Crystal  Space group  System  Theory  Remark  Result
tetragonal barium dioxide  I4/mmm  aluminum substituting for oxygen, 1/32 substitution  GGA-PBEsol  doubtful: the moment doesn't fit the electron count, so bands are partly filled on this k-mesh  total spin magnetic moment of the cell 0.778 μ_B; highest spin magnetic moment among all atomic sites 0.029 μ_B
In₂Ga₄P₅As  P3m1  -  HSE  -  calculated largest eigenvalue gap in the neighborhood of the Fermi level 1.590 eV; calculated E_LUMO − E_HOMO 1.590 eV
BeZnCuGaS₄  I4̄  -  GGA-PBEsol  -  directional harmonic mean hole mass ⟨1/mh*⟩⁻¹ 0.514 m₀; Hill-averaged shear modulus GH 42.34 GPa; Hill Young's modulus EH 109.5 GPa; Γ-point frequency of the computational cell's topmost phonon branch 532.2 cm-1; energy of mixing ΔE_mix (reference states: Be₂CuGaS₄ and Zn₂CuGaS₄, both in space group I4̄2m) -3.533 meV per atom; Poisson's ratio νH in the Hill approximation 0.292
TaFeB₄(112̄0) surface  P6/mmm  slab thickness = 7.7 Å  PBEsol+DMFT  -  maximum dynamically screened moment of a d shell in the paramagnetic state 0.866 μ_B; maximum equal-time d-shell moment 1.852 μ_B; effective mass enhancement 1.769
Sr₈ZnAg  Cmmm  -  vdW-DF3-opt1  doubtful: it includes the strain energy of another functional's geometry  formation energy from the elements -0.1 eV/atom
La₂Ir₃CuAl₄  C222  neutral copper on the aluminum site (site 1 of 3), periodic cell with 30 atoms  HSE  -  density of states within about 0.4 eV of the Fermi energy 0.506 states/eV per atom
BaCaCu2Si2  P-3m1  neutral Ca vacancy, 24-atom cell, from the pure elements  GGA-PBEsol  -  defect formation enthalpy ΔHf 3.9 eV
CrSnO₂  R3̄m  sulfur substituting for oxygen, 1/14 substitution  HSE  -  density of states within about 0.4 eV of the Fermi energy 0.106 states/eV per atom; spin polarization around the Fermi energy -1.78 %; total spin magnetic moment of the cell 20.78 μ_B; highest spin magnetic moment among all atomic sites 2.652 μ_B